rev-vdW-DF2 gives ZnCu2SnO5 [P3m1] a crystal density of 5.736 g/cm³, a mean distance to the closest neighbouring atom of 1.966 Å, a lattice parameter along the a axis of 3.242 Å, a lattice constant c of 12.44 Å and a mean bond length between the Cu site and its 3 nearest neighbours of 1.895 Å.